1. zinc-blende GeSi in F-43m, gold dopant on a silicon site: HSE06 d_NN(Au–Ge) at q = +1 2.45 Å, magnitude of the Au displacement from its lattice site for defect charge +1 0.15 Å, d_NN(Au–Ge) at q = 0 2.43 Å, magnitude of the Au displacement from its lattice site for defect charge 0 0.12 Å, d_NN(Au–Ge) at q = -1 2.42 Å, magnitude of the Au displacement from its lattice site for defect charge -1 0.07 Å
2. Ge, gold on a lattice site: DD-RSH-CAM d_NN(Au–Ge) at q = +1 2.44 Å, magnitude of the Au displacement from its lattice site for defect charge +1 0.14 Å, d_NN(Au–Ge) at q = 0 2.43 Å, magnitude of the Au displacement from its lattice site for defect charge 0 0.10 Å, d_NN(Au–Ge) at q = -1 2.42 Å, magnitude of the Au displacement from its lattice site for defect charge -1 0.03 Å